Simulation summary

γ-Si3N4 [Fd-3m]
functional: r2SCAN+D3(BJ)-ATM
ε(0): 11.9
lab value: Si3N4 (amorphous): static permittivity = 7 (low-frequency)